Simulation summary

the gas-phase reaction IrCl3 + SiH4 → IrHCl2 + SiH3Cl was studied in ωB97M(2)//PBE0-D3(BJ) (remark: not checked against measurements), where its 298 K reaction enthalpy equals -99.5 kJ/mol. Within r2SCAN-D4//ωB97X-D3(BJ), the gas-phase protolysis Al(N(CH3)2)3 + HCl → Al(N(CH3)2)2Cl + HN(CH3)2 is found to have a ΔH_r(T = 298 K) of -82.5 kJ/mol. the gas-phase reaction Si(OH)(OtBu)3 + NH3 → Si(NH2)(OH)(OtBu)2 + tBuOH was studied in ωB97M-V//PBE0-D3(BJ) (remark: not checked against measurements), where its 298 K reaction enthalpy equals 55.7 kJ/mol, its Δ_rG (298 K, 1 bar) equals 44 kJ/mol, its Δ_rG (500 K, 1 bar) equals 33 kJ/mol and its Δ_rG (700 K, 1 bar) equals 22 kJ/mol. Within optB88-vdW//PBE0-D3(BJ), the gas-phase reaction Rh(cod)Cp → Rh(cyclo[CH2CH2CHCHCH2CHCHCH]) + CpH (cod: 1,5-cyclooctadiene) (remark: not checked against measurements; a ground state's spin is unsure) is found to have a ΔH_r(T = 298 K) of 348.6 kJ/mol. the gas-phase abstraction Pt(CH3)2(cod) + H → Pt(cyclo[CH2CH2CHCHCH2CHCHCH])(CH3)2 + H2 (cod: 1,5-cyclooctadiene) was studied in ωB97M-V//ωB97X-D3(BJ) (remark: this method missed its lab check on transition metals' reaction enthalpies), where its ΔH_r(T = 298 K) equals -57.4 kJ/mol, its reaction Gibbs energy Δ_rG at 100 °C and 1 bar equals -69.3 kJ/mol, its reaction Gibbs energy Δ_rG at 200 °C and 1 bar equals -72.7 kJ/mol, its reaction Gibbs energy Δ_rG at 300 °C and 1 bar equals -76.1 kJ/mol and its reaction Gibbs energy Δ_rG at 400 °C and 1 bar equals -79.7 kJ/mol. the gas-phase reaction ZnH(SiMe3) → Zn + SiHMe3 was studied in ωB97M(2)//PBE0-D3(BJ) (remark: not checked against measurements), where its 298 K reaction enthalpy equals -20.0 kJ/mol. Within PBE0-D3(BJ)//ωB97X-D3(BJ), the gas-phase reaction Si(CH3)3(NHSi(CH3)3) + Si(OH)3(Si(OH)3) → Si(CH3)3(Si(OH)3) + Si(CH3)3(NHSi(OH)3) (second reactant: a molecular model of an oxygen vacancy, which is an Si-Si bond; surface modeled: silica) (remark: not checked against measurements) is found to have a ΔH_r(T = 298 K) of -18.7 kJ/mol. the gas-phase reaction InH2(nPr) → InH3 + propene was studied in PBE0-D3(BJ) (remark: not checked against measurements), where its 298 K reaction enthalpy equals 100.4 kJ/mol and its reaction entropy at 298 K and 1 bar equals 137 J/(mol K).